DFT results

r2SCAN+rVV10 run on La6Ge2AsTe3 (space group C2/m, #12) finished: states at Fermi level with spin-orbit coupling = 0.24 per eV per atom
r²SCAN run on Hf2Rh3 (space group C2/m) finished: states at Fermi level with spin-orbit coupling = 0.35 per eV per atom, cohesive energy with spin-orbit coupling = 6.51 eV/atom
r²SCAN run on In4HfMg3 (space group I4/mmm, #139) finished: states at Fermi level with spin-orbit coupling = 0.40 per eV per atom
r²SCAN run on Rh2ZrHf (space group Amm2, #38) finished: states at Fermi level with spin-orbit coupling = 0.62 per eV per atom, cohesive energy with spin-orbit coupling = 6.41 eV/atom
r²SCAN run on Zn3AuIr2Y3 (space group P-62m, #189) finished: states at Fermi level with spin-orbit coupling = 0.52 per eV per atom
r²SCAN run on CaPt3Ge (space group P4mm) finished: states at Fermi level with spin-orbit coupling = 0.24 per eV per atom
r²SCAN run on SnAl2La8 (space group Immm, #71) finished: states at Fermi level with spin-orbit coupling = 1.09 per eV per atom
r²SCAN run on NbHfC2 (space group P4/mmm, #123) finished: states at Fermi level with spin-orbit coupling = 0.29 per eV per atom, cohesive energy with spin-orbit coupling = 7.77 eV/atom
r²SCAN run on Sn2Ga2In7 (space group C2/m, #12) finished: states at Fermi level with spin-orbit coupling = 0.41 per eV per atom
r²SCAN run on SnZnPr (space group P63/mmc, #194) finished: states at Fermi level with spin-orbit coupling = 0.19 per eV per atom
r²SCAN run on Zn2Pt (space group Pnma, #62) finished: states at Fermi level with spin-orbit coupling = 0.23 per eV per atom, cohesive energy with spin-orbit coupling = 3.17 eV/atom
r2SCAN+rVV10 run on InY6Ge2Te3 (space group C2/m, #12) finished: states at Fermi level with spin-orbit coupling = 0.30 per eV per atom